DFT results

compound, space group, system, functional, remark, result
Sc3Sb2Te, C2/m, "(100) surface, 14.5 Å film", r²SCAN, -, density of states N(E) averaged over approximately EF ± 0.2 eV 0.431 states/eV per atom
monoclinic BaPt₂GeBi (100), "P2₁/m, no. 11", slab thickness = 9.5 Å, SCAN+rVV10, doubtful: it includes the strain energy of another functional's geometry, surface energy γ 0.8 J/m²
hexagonal Y₂Fe₃Si (10-10), "P6₃/mmc, no. 194", slab thickness = 4.4 Å, HSE06, -, net magnetization 1.1 μ_B/atom
orthorhombic HfTi₂Mo₉, "Immm, no. 71", -, HSE06, -, computed band gap 0.0 eV
tetragonal Sr₈Pd₅Au, "I-4, no. 82", "Ca_Sr (next to 1 Au and 2 Pd), 1 of 16 replaced", r2SCAN+SOC, doubtful: it includes the strain energy of another functional's geometry, substitutional energy 0.0 eV
monoclinic GdBiO₄, "C2/c, no. 15", "Sn_Bi, 1 of 4 replaced", HSE06, -, substitutional energy -0.5 eV
monoclinic Hf₂TiSe₂Te₄, "C2/m, no. 12", "two-dimensional (2D) nanosheet, 1-layer", HSE06+D3(BJ), -, density of states N(E) averaged over approximately EF ± 0.2 eV 0.128 states/eV per atom
orthorhombic Ga₃NAsSb (010), "Imm2, no. 44", slab thickness = 3.9 Å, PBEsol, "doubtful: the k-points may have missed a band edge, or a crossing of bands", density of states N(E) averaged over approximately EF ± 0.2 eV 0.056 states/eV per atom
RuRh2Pt, P4mm, "(110) surface, 7.6 Å film", TM, doubtful: it includes the strain energy of another functional's geometry, surface energy γ 3.1 J/m²
monoclinic InGa₂AlO₆ (001), "C2/c, no. 15", slab thickness = 5.2 Å, HSE06, -, IP 8.1 eV
tetragonal TiNb₂ (110), "I4/mmm, no. 139", slab thickness = 11.5 Å, r2SCAN+SOC, -, surface energy γ 2.1 J/m²
Ta5NbMo6, Immm, "(001) surface, 6.8 Å film", HSE12s, -, workfunction 4.8 eV
triclinic Sr₂CaGa₂P₄, "P1, no. 1", -, r2SCAN+D3(BJ), doubtful: it includes the strain energy of another functional's geometry, formation energy referenced to the C2/c phases of Sr₃Ga₂P₄ and Ca₃Ga₂P₄ 1.332 meV atom⁻¹
triclinic Cu₄P₃Se₄, "P-1, no. 2", "S_P (site 2 of 3), 1 of 12 replaced", PBEsol, "doubtful: the moment doesn't fit the electron count, so bands are partly filled on this k-mesh", total spin moment per cell 0.835 μB; maximum site-projected spin moment 0.260 μB
Sc₃BiTe₂, -, "slab model of the (001) surface, about 12 Å thick, orientation given in the ordered crystal's axes, with selenium in place of the outermost tellurium", LDA, -, density of states N(E) averaged over approximately EF ± 0.2 eV 0.865 states/eV per atom
Nb2Se3, -, sheet, HISS, -, density of states N(E) averaged over approximately EF ± 0.4 eV 0.283 states/eV per atom